Calculated properties

Crystal	Symmetry	Case	Functional	Remark	Result
a 6-atom Ti cluster on α-cristobalite SiO2(101) with 4.9 single silanols per nm²	-	-	r²SCAN+rVV10	this method missed its lab check; reactions weren't searched for, so a lower one may exist	energy of a surface-bond-breaking form relative to the ground-state intact form -6.72 eV
[Hf(HPO4)(OH)3(H2O)2]- (solvent: water)	-	octahedral, singlet, ligand bound by 1 phosphoryl O, protonated at phosphoryl O; ligand, in any protonation state: phosphate	B3LYP-D4/C-PCM with 12 explicit outer waters	-	average Hf–O bond distance for coordinated phosphoryl groups 2.083 angstrom; average Hf–O distance to the hydroxo ligands 2.044 angstrom; mean hafnium–oxygen distance for inner-sphere water ligands 2.284 angstrom; number of H-bonds donated by the solute to the outer waters 5; number of H-bonds accepted from outer-shell waters 9
2,3-dimethyl-1,3-butadiene adsorbed on hydroxylated α-Al2O3(0001), with 15.3 bridging OH per nm²	-	coverage 0.73 × 10¹⁴ cm⁻², molecular state	rev-vdW-DF2//r²SCAN+rVV10	not checked against measurements	E_ads (negative for stable adsorption) -0.65 eV
aminated monoclinic HfO2(001), with 3.8 bridging NH2 and 3.8 bridging OH per nm²	-	surface Hf atom (bonded to 5 O and N, and to Cl of the adsorbate; 1.2 Å below the adsorbate-free surface's top heavy atom) beside the adsorbed product of the step N-H* + HfCl4 → N-HfCl3* + HCl, coverage 0.95 per nm²	r²SCAN ΔSCF on r²SCAN+rVV10 geometries	its lab check passed, but had no case like this; the surface is metastable, as it has a lower form; its calibration, in a metal, may not carry over; the product may have lower forms; less sure for a transition metal in a compound	Hf 4f7/2 XPS peak position on a binding-energy scale zeroed at the adsorbate-free surface's vacuum level and calibrated with one measured line 20.59 eV
thermal ALD of Mo on Mo(110) from Mo(C6H6)2, then N2H4	-	doses: 10 Pa for 2 s then 100 Pa for 10 s, with 5 s purges	a mean-field microkinetic model on rev-vdW-DF2 (worse than guessing on published processes)	this model missed its lab check; the model has no sink for the precursor's carbon, so any that stays limits growth; saturation is unsure, as dense layers rebuild the surface; no growth of Mo, with solid C favoured; that may be false, as this functional puts deposition too far uphill; not yet steady	net number of Mo atoms deposited per unit area per cycle at 300 °C 0.00 atoms/nm²
ring-opening step cyclo[C(C)CCCHCHCH]* -> CCCHCHCHCC* on the Ru(10-15) surface	-	-	RPBE//rev-vdW-DF2	not checked against measurements	reaction energy relative to isolated adsorbed species, without coadsorbate interactions -0.37 eV
an isolated pair of neutral Ge and Ru atoms	-	lowest electronic state found, relative to the separate atoms	scalar-relativistic LDA	not checked against measurements	interaction energy ΔE_int at 0.7 Å 631.4 eV; interaction energy ΔE_int at 0.8 Å 380.4 eV; interaction energy ΔE_int at 0.9 Å 236.8 eV; interaction energy ΔE_int at 1 Å 148.4 eV; interaction energy ΔE_int at 1.1 Å 92.38 eV; interaction energy ΔE_int at 1.2 Å 56.37 eV
Si2Ti	Fddd	Nb hopping between interstitial positions, lattice parameters a < b < c	DFT (r2SCAN)	not checked against measurements; a lower, disordered structure isn't counted	activation energy for migration in the [101] direction 1.63 eV; barrier to long-range 3D migration 1.75 eV; highest saddle-point energy along the Nb diffusion path relative to bulk Nb 4.18 eV; true interstitial energy above the ground-state configuration on a host lattice site 0.29 eV; migration barrier for purely interstitial diffusion, without occupying a host lattice site 1.47 eV
Ir(MeCp)(cod) adsorbed on Ir(111) precovered with 5.6 NH per nm²	-	1.61 nm² cell, cod: 1,5-cyclooctadiene	RPBE//rev-vdW-DF2	the same calculation in rev-vdW-DF2 missed its lab check on clean surfaces; the layer has a lower arrangement that the search missed; the search may have missed a lower arrangement of the layer	adsorption energy (negative values indicate binding) 0.35 eV
Gd-doped polar orthorhombic ZrO2 (Pca2₁) with Gd on 6.25% of cation sites and charge-compensating vacancies on 1.56% of O sites	-	film orientation (001), biaxial strain 0%, one Zr30Gd2O63 SQS, switching path: uniform, via tetragonal	r²SCAN+rVV10	not checked against measurements	polarisation switching barrier 28.3 meV per formula unit; energy offset of the reversed-polarization state from the starting state, without dopant migration 16.4 meV per formula unit; spontaneous polarization P_s (half the switched charge along c) 47.6 μC cm⁻²
Si(100)-(2×1), with one Cl on each dimer atom	-	etch step Cl2(g) → Cl (near the surface, with no covalent bond to it) + Cl (on a further Si), with none of the surface's bonds parted (the first reaction of Cl2 near the Si-Ge back bond of (*Ge)SiCl3; once the site has reacted with 2 Cl2; Ge in place of two of the site's Si neighbours), 1.18 nm² cell	RPBE//r²SCAN+rVV10	not checked against measurements; includes the strain of a crowded layer; the product is barely a minimum	reaction energy referenced to the separated reactants 1.97 eV
amorphous InGaZnO4	-	O atom (bonded to 2 In, 1 Ga and 1 Zn; 3.47 Å from the defect) at an O vacancy (charge 0; the missing O was bonded to 2 In and 1 Zn; nearest metals Zn at 1.7 Å, In at 1.8 Å, In at 2.2 Å, Zn at 2.7 Å and Zn at 3.1 Å)	HSE06 on r²SCAN geometries	such values missed their lab check; a learned potential made the glass	electric quadrupole coupling constant C_Q of the O-17 nucleus -3.10 MHz